Calculated properties

1. the aqueous equilibrium [Pb(H2PO4)(H2O)4]⁺ + H2O ⇌ [Pb(HPO4)(H2O)5] + H⁺, ligand, in any protonation state: phosphate: PBE0-D3(BJ)/SMD//B3LYP-D4 with 12 explicit outer waters (remark: the same calculation in ωB97M-V/SMD missed its lab check; the method's mean absolute error on like measurements is 2.2 log units) acidity constant pK_a at 25 °C 0.7
2. acid ionization [WO₂(C₂H₄NO₂)(C₂H₅NO₂)(OH)](aq) ⇌ H⁺(aq) + [WO₃(C₂H₄NO₂)(C₂H₅NO₂)]⁻(aq), ligand, in any protonation state: glycinate: PBE0-D3(BJ)/SMD//B3LYP-D4 with no outer waters and a literature proton hydration energy (remark: the same calculation in ωB97M-V/SMD missed its lab check; the method's mean absolute error on like measurements is 4.1 log units) acidity constant pK_a at 25 °C 6.1
3. [Ce(C₄H₅O₆)(H₂O)₆]²⁺(aq) ⇌ [Ce(C₄H₄O₆)(H₂O)₆]⁺(aq) + H⁺(aq), ligand, in any protonation state: L-tartrate: ωB97M-V/SMD//B3LYP-D4 with no outer waters and a literature proton hydration energy (remark: this method missed its lab check; the method's mean absolute error on like measurements is 4.1 log units) acidity constant pK_a at 25 °C -1.8, standard reaction free energy ΔG° at 25 °C -10.5 kJ/mol
4. acid ionization [Co(C₆H₅O₇)(H₂O)₃](aq) ⇌ H⁺(aq) + [Co(C₆H₄O₇)(H₂O)₃]⁻(aq), ligand, in any protonation state: citrate: PBE0-D3(BJ)/SMD//B3LYP-D4 with 12 explicit outer waters (remark: the same calculation in ωB97M-V/SMD missed its lab check; the method's mean absolute error on like measurements is 2.2 log units) acidity constant pK_a at 25 °C 5.3
5. the aqueous equilibrium [CeF4(H2O)3]⁻ ⇌ [CeF4(OH)(H2O)]²⁻ + H2O + H⁺: ωB97M-V/SMD//B3LYP-D4 with no outer waters and a literature proton hydration energy (remark: this method missed its lab check; the method's mean absolute error on like measurements is 4.1 log units) acidity constant pK_a at 25 °C 13.1, standard reaction free energy ΔG° at 25 °C 74.9 kJ/mol
6. the aqueous equilibrium [Ni(C10H13N2O8)]⁻ + H2O ⇌ [Ni(C10H12N2O8)(H2O)]²⁻ + H⁺, ligand, in any protonation state: ethylenediaminetetraacetate: LC-ωPBE-D3(BJ)/SMD//B3LYP-D4 with no outer waters and a literature proton hydration energy (remark: the same calculation in ωB97M-V/SMD missed its lab check; the method's mean absolute error on like measurements is 4.1 log units; a species may have a lower form) acidity constant pK_a at 25 °C 6.9
7. acid dissociation [FeCl₂(H₂O)₄] ⇌ [FeCl₂(OH)(H₂O)₂]⁻ + H₂O + H⁺ in aqueous solution: r2SCAN-D4/SMD//B3LYP-D4 with no outer waters and a literature proton hydration energy (remark: the same calculation in ωB97M-V/SMD missed its lab check; the method's mean absolute error on like measurements is 4.0 log units) acidity constant pK_a at 25 °C 7.2
8. [As(C₄H₃O₆)(OH)₃]⁻ = [As(C₄H₂O₆)(OH)₃]²⁻ + H⁺ (aqueous), ligand, in any protonation state: L-tartrate: ωB97M-V/SMD//B3LYP-D4 with 12 explicit outer waters (remark: this method missed its lab check; the method's mean absolute error on like measurements is 1.6 log units) acidity constant pK_a at 25 °C 2.8, standard reaction free energy ΔG° at 25 °C 16.1 kJ/mol
9. acid dissociation [Ag(C₂H₇NO)(H₂O)]⁺ ⇌ [Ag(C₂H₇NO)(OH)] + H⁺ in water, ligand, in any protonation state: ethanolamine: LC-ωPBE-D3(BJ)/SMD//B3LYP-D4 with no outer waters and a literature proton hydration energy (remark: the same calculation in ωB97M-V/SMD missed its lab check; the method's mean absolute error on like measurements is 4.1 log units) acidity constant pK_a at 25 °C 12.6
10. acid dissociation [Pt(CH₃N₅)(OH)(H₂O)₂]⁺ ⇌ [Pt(CH₂N₅)(OH)(H₂O)₂] + H⁺ in water, ligand, in any protonation state: 5-aminotetrazolate: ωB97M-V/SMD//B3LYP-D4 with 12 explicit outer waters plus a DLPNO-CCSD(T) correction found without them (remark: the same calculation in ωB97M-V/SMD missed its lab check; the method's mean absolute error on like measurements is 1.9 log units) acidity constant pK_a at 25 °C 2.7
11. aqueous deprotonation reaction [Pb(HSO₄)(H₂O)₆]⁺ → [Pb(SO₄)(H₂O)₃] + H⁺ + 3 H₂O, ligand, in any protonation state: sulfate: PBE0-D3(BJ)/SMD//B3LYP-D4 with 12 explicit outer waters (remark: the same calculation in ωB97M-V/SMD missed its lab check; the method's mean absolute error on like measurements is 2.2 log units) acidity constant pK_a at 25 °C -0.2
12. conversion of aqueous [Hg(C₆H₅N₃)(H₂O)₅]²⁺ to [Hg(C₆H₅N₃)(OH)(H₂O)]⁺ and H⁺ accompanied by loss of 3 H₂O molecules, ligand, in any protonation state: benzotriazole: ωB97M-V/SMD//B3LYP-D4 with 12 explicit outer waters (remark: this method missed its lab check; the method's mean absolute error on like measurements is 1.6 log units) acidity constant pK_a at 25 °C 4.5, standard reaction free energy ΔG° at 25 °C 25.9 kJ/mol
13. acid ionization [B(C₂O₄)(OH)(H₂O)](aq) ⇌ H⁺(aq) + [B(C₂O₄)(OH)₂]⁻(aq), ligand, in any protonation state: oxalate: ωB97M-V/SMD//B3LYP-D4 with no outer waters and a literature proton hydration energy (remark: this method missed its lab check; the method's mean absolute error on like measurements is 4.1 log units) acidity constant pK_a at 25 °C -7.6, standard reaction free energy ΔG° at 25 °C -43.3 kJ/mol
14. acid dissociation [Sr(HSO₄)(H₂O)₇]⁺ ⇌ [Sr(SO₄)(H₂O)₇] + H⁺ in water, ligand, in any protonation state: sulfate: r2SCAN-D4/SMD//B3LYP-D4 with no outer waters and a literature proton hydration energy (remark: the same calculation in ωB97M-V/SMD missed its lab check; the method's mean absolute error on like measurements is 4.0 log units) acidity constant pK_a at 25 °C 1.9
15. reaction [TeO(C₂O₄)(OH)₃]⁻ + H₂O ⇌ [TeO(C₂O₄)(OH)₄]²⁻ + H⁺ in aqueous solution, ligand, in any protonation state: oxalate: r2SCAN-D4/SMD//B3LYP-D4 with 12 explicit outer waters (remark: the same calculation in ωB97M-V/SMD missed its lab check; the method's mean absolute error on like measurements is 2.6 log units) acidity constant pK_a at 25 °C 4.9
16. the aqueous equilibrium [Co(C3H4N2)2(H2O)4]²⁺ ⇌ [Co(C3H4N2)2(OH)(H2O)3]⁺ + H⁺, ligand, in any protonation state: pyrazole: r2SCAN-D4/SMD//B3LYP-D4 with no outer waters and a literature proton hydration energy (remark: the same calculation in ωB97M-V/SMD missed its lab check; the method's mean absolute error on like measurements is 4.0 log units) acidity constant pK_a at 25 °C 9.5
17. acid dissociation [La(C₆H₆O₇)(H₂O)₇]⁺(aq) ⇌ [La(C₆H₅O₇)(H₂O)₆](aq) + H₂O + H⁺(aq), ligand, in any protonation state: citrate: ωB97M-V/SMD//B3LYP-D4 with 12 explicit outer waters (remark: this method missed its lab check; the method's mean absolute error on like measurements is 1.6 log units) acidity constant pK_a at 25 °C -0.3, standard reaction free energy ΔG° at 25 °C -1.7 kJ/mol
18. acid dissociation [VO₂(C₄H₆O₆)(H₂O)₃]⁺(aq) ⇌ [VO(C₄H₄O₆)(OH)(H₂O)₂](aq) + H₂O + H⁺(aq), ligand, in any protonation state: L-tartrate: ωB97M-V/SMD//B3LYP-D4 with no outer waters and a literature proton hydration energy (remark: this method missed its lab check; the method's mean absolute error on like measurements is 4.1 log units) acidity constant pK_a at 25 °C -12.4, standard reaction free energy ΔG° at 25 °C -70.5 kJ/mol
19. reaction [Cr(NH₂OH)(H₂O)₅]³⁺ ⇌ [Cr(NH₂OH)(OH)(H₂O)₄]²⁺ + H⁺ in aqueous solution, ligand, in any protonation state: hydroxylamine: PBE0-D3(BJ)/SMD//B3LYP-D4 with no outer waters and a literature proton hydration energy (remark: the same calculation in ωB97M-V/SMD missed its lab check; the method's mean absolute error on like measurements is 4.1 log units) acidity constant pK_a at 25 °C -2.6
20. the aqueous equilibrium [Au(C3H4N2)(H2O)3]³⁺ ⇌ [Au(C3H4N2)(OH)(H2O)2]²⁺ + H⁺, ligand, in any protonation state: imidazole: PBE0-D3(BJ)/SMD//B3LYP-D4 with no outer waters and a literature proton hydration energy (remark: the same calculation in ωB97M-V/SMD missed its lab check; the method's mean absolute error on like measurements is 4.1 log units) acidity constant pK_a at 25 °C -15.0
21. acid dissociation [Pd(CH₃N₅)(OH)(H₂O)₂]⁺ ⇌ [Pd(CH₂N₅)(OH)(H₂O)₂] + H⁺ in water, ligand, in any protonation state: 5-aminotetrazolate: PBE0-D3(BJ)/SMD//B3LYP-D4 with 12 explicit outer waters (remark: the same calculation in ωB97M-V/SMD missed its lab check; the method's mean absolute error on like measurements is 2.2 log units) acidity constant pK_a at 25 °C 4.0
22. [TeO(C₆H₄O₂)(OH)₃]⁻ = [TeO₂(C₆H₄O₂)(OH)₂]²⁻ + H⁺ (aqueous), ligand, in any protonation state: catecholate: DLPNO-CCSD(T)/CBS//B3LYP-D4 plus ωB97M-V/SMD solvation with no outer waters and a literature proton hydration energy (remark: the same calculation in ωB97M-V/SMD missed its lab check; the method's mean absolute error on like measurements is 4.4 log units) acidity constant pK_a at 25 °C 13.5
23. the aqueous equilibrium [Sc(C6H6O7)(H2O)4]⁺ ⇌ [Sc(C6H5O7)(H2O)4] + H⁺, ligand, in any protonation state: citrate: LC-ωPBE-D3(BJ)/SMD//B3LYP-D4 with no outer waters and a literature proton hydration energy (remark: the same calculation in ωB97M-V/SMD missed its lab check; the method's mean absolute error on like measurements is 4.1 log units) acidity constant pK_a at 25 °C 2.4
24. [Ca(C₃H₃O₄)(H₂O)₆]⁺ + H₂O ⇌ [Ca(C₃H₂O₄)(H₂O)₇] + H⁺ (aq), ligand, in any protonation state: malonate: ωB97M-V/C-PCM//B3LYP-D4 with no outer waters and a literature proton hydration energy (remark: the same calculation in ωB97M-V/SMD missed its lab check) acidity constant pK_a at 25 °C 6.8
25. [La(C₃H₃O₄)(H₂O)₈]²⁺(aq) ⇌ [La(C₃H₂O₄)(H₂O)₈]⁺(aq) + H⁺(aq), ligand, in any protonation state: malonate: ωB97M-V/C-PCM//B3LYP-D4 with no outer waters and a literature proton hydration energy (remark: the same calculation in ωB97M-V/SMD missed its lab check) acidity constant pK_a at 25 °C 3.0
26. aqueous conversion of Ge(C₂H₄NO₂)₂(OH)₂ and H₂O into the Ge(C₂H₄NO₂)₂(OH)₃⁻ anion and H⁺, ligand, in any protonation state: glycinate: r2SCAN-D4/SMD//B3LYP-D4 with 12 explicit outer waters (remark: the same calculation in ωB97M-V/SMD missed its lab check; the method's mean absolute error on like measurements is 2.6 log units) acidity constant pK_a at 25 °C 9.8
27. the aqueous equilibrium [Co(C10H12N2O8)(H2O)]²⁻ ⇌ [Co(C10H12N2O8)(OH)]³⁻ + H⁺, ligand, in any protonation state: ethylenediaminetetraacetate: r2SCAN-D4/SMD//B3LYP-D4 with 12 explicit outer waters (remark: the same calculation in ωB97M-V/SMD missed its lab check; the method's mean absolute error on like measurements is 2.6 log units) acidity constant pK_a at 25 °C 12.8
28. [Zr(C₆H₆O₇)(H₂O)₅]²⁺(aq) ⇌ [Zr(C₆H₅O₇)(H₂O)₅]⁺(aq) + H⁺(aq), ligand, in any protonation state: citrate: r2SCAN-D4/SMD//B3LYP-D4 with no outer waters and a literature proton hydration energy (remark: the same calculation in ωB97M-V/SMD missed its lab check; the method's mean absolute error on like measurements is 4.0 log units) acidity constant pK_a at 25 °C -3.4
29. the aqueous equilibrium [Hf(H3SiO4)(OH)(H2O)5]²⁺ ⇌ [Hf(H3SiO4)(OH)2(H2O)3]⁺ + H2O + H⁺, ligand, in any protonation state: silicate: ωB97M-V/C-PCM//B3LYP-D4 with no outer waters and a literature proton hydration energy (remark: the same calculation in ωB97M-V/SMD missed its lab check) acidity constant pK_a at 25 °C -7.9
30. acid ionization [WO(C₆H₄O₂)(C₆H₅O₂)(OH)](aq) ⇌ H⁺(aq) + [WO(C₆H₄O₂)₂(OH)]⁻(aq), ligand, in any protonation state: catecholate: ωB97M-V/SMD//B3LYP-D4 with 12 explicit outer waters (remark: this method missed its lab check; the method's mean absolute error on like measurements is 1.6 log units) acidity constant pK_a at 25 °C 3.2, standard reaction free energy ΔG° at 25 °C 18.0 kJ/mol
31. [Cu(C₁₀H₁₃N₂O₈)]⁻ = [Cu(C₁₀H₁₂N₂O₈)]²⁻ + H⁺ (aqueous), ligand, in any protonation state: ethylenediaminetetraacetate: PBE0-D3(BJ)/SMD//B3LYP-D4 with 12 explicit outer waters (remark: the same calculation in ωB97M-V/SMD missed its lab check; the method's mean absolute error on like measurements is 2.2 log units) acidity constant pK_a at 25 °C 5.4
32. the aqueous equilibrium [WO2(C2H3O2)(OH)(H2O)2] ⇌ [WO2(C2H3O2)(OH)2(H2O)]⁻ + H⁺, ligand, in any protonation state: acetate: ωB97M-V/SMD//B3LYP-D4 with no outer waters and a literature proton hydration energy (remark: this method missed its lab check; the method's mean absolute error on like measurements is 4.1 log units) acidity constant pK_a at 25 °C -0.8, standard reaction free energy ΔG° at 25 °C -4.5 kJ/mol